First-principles data

Within r²SCAN, CrPS3 [C2/m, no. 12] is found to have a net magnetic moment of 0.58 μB/atom. Within GGA-PBE, Sr2RuPbO6 [I4/m, no. 87] (on the lattice of Sr2RuSnO6) is found to have a net magnetic moment of 0.22 μB/atom. Fe6Co5Ni [Pmmm] was studied in GGA-PBEsol, where its net magnetic moment equals 2.15 μB/atom. Within r²SCAN, Cs2FeGaS4 [C2, no. 5] (-3% biaxial strain in the (001) plane) is found to have a net magnetic moment of 0.00 μB/atom. La2Fe3Ge5 [Ibam, no. 72] was studied in GGA-PBE, where its net magnetic moment equals 0.35 μB/atom. Within GGA-PBE, Nb2WMoO8 [C2/m] (+1.6% biaxial strain in the (100) plane) is found to have a net magnetic moment of 0.08 μB/atom. Experiment gives BiFeO3 (perovskite) a saturation moment per atom of 0.01 μB (in a saturating field, 5 K, weak ferromagnetism of canted antiferromagnet, epitaxial film, SQUID magnetometry). Within r²SCAN, rhombohedral BiFeO3 [R3c] (+1.6% uniaxial strain along [0001]) (remark: not the ground state) is found to have a net magnetic moment of 1.00 μB/atom. Within WC, Ni3Zn [Pm-3m] is found to have a net magnetic moment of 0.31 μB/atom.